DFT results

When an O atom (bonded to 2 In and 1 Ga; 2.80 Å from the defect) at an O vacancy holding one H (charge +1; as H on metal; the missing O was bonded to 1 In, 1 Ga and 1 Zn; nearest metals Ga at 1.9 Å, Zn at 2.2 Å, Zn at 2.7 Å, In at 3.0 Å and Ga at 3.7 Å) in amorphous mixed oxide of indium, gallium and zinc in the atomic proportions 2:1:2 is calculated with r2SCAN meta-GGA (remark: not checked against measurements; a learned potential made the glass; without the cell's charged background, about 0.2 eV higher per unit of positive charge; with the core hole its sign may differ), the initial-state O 1s binding-energy shift (relative to its element's mean in the defect-free film) is 0.58 eV and the initial-state O 1s binding-energy shift (relative to the same atom without the defect) is 0.06 eV. We ran LAK ΔSCF on r2SCAN geometries on an O atom (of a hydroxyl; neighbours Ga at 1.92 Å (which has 4 O), Ga at 2.13 Å (5 O), In at 2.42 Å (6 O); H at 0.991 Å; 0.99 Å from the defect) at interstitial H (charge -1; as a hydroxyl; nearest metals Ga at 2.4 Å, Ga at 2.5 Å, Ga at 2.6 Å, Ga at 2.6 Å and In at 2.8 Å) in a-InGaO (In:Ga = 1:2) (remark: a learned potential made the glass; metals trap two of the electrons, and in HSE06 such forms are almost never as stable as charge +1; includes a lasting rearrangement of the glass; without the cell's charged background, about 0.2 eV higher per unit of positive charge) and found that its core-level O 1s binding-energy shift (relative to its element's mean in the defect-free film) is 0.56 eV.